Crystal, System, Method, Remark, Result
I4/mcm Mo5Si3(100) on P42/mmc PtS(101), -, r2SCAN+rVV10 with HSE06 band edges, this method failed a lab check: a barrier's change between two metals on one substrate, barrier height ΦBn 0.77 eV; barrier height ΦBp 0.79 eV
palladium substitution for tungsten at the WSi2(110)/Si(111) interface, 1.95×10¹⁴ cm⁻², DFT-HSE06, another sort of site lies lower; an idealized interface; the same calculation in r2SCAN failed its lab check, "electron barrier height 0.43 eV; Schottky barrier height to p-type material, φBp 0.73 eV"
"TiSi2 on Si(111), with segregated Te", -, r2SCAN with HSE06 band edges, this method failed its lab check, barrier height ΦBn 0.38 eV; barrier height ΦBp 0.74 eV
film of Sr(10-10) on hexagonal GaN(10-10), -, r2SCAN+rVV10 with HSE06 band edges, this method failed a lab check: a barrier's change between two metals on one substrate, barrier height ΦBn 1.14 eV; barrier height ΦBp 2.06 eV
BeAu on AlGaN2(10-10), -, r2SCAN with HSE06 band edges, this method failed its lab check, barrier height ΦBn 1.93 eV; barrier height ΦBp 2.26 eV
MgIn on SiGe(110), -, r2SCAN with HSE06 band edges, this method failed its lab check, barrier height ΦBn 0.70 eV; barrier height ΦBp 0.33 eV
film of FeNi3(111) on InF3(0001), -, r2SCAN+rVV10 with HSE06 band edges, this method failed a lab check: a barrier's change between two metals on one substrate, barrier height ΦBn 0.23 eV; barrier height ΦBp 6.21 eV
amorphous Hf0.6Zr0.4O2 on 4H-SiC, -, r2SCAN with hybrid band edges, a learned potential made the glass; this method failed a lab check: barrier for electrons, "conduction band offset (CBO, the insulator relative to the semiconductor) 0.579 eV"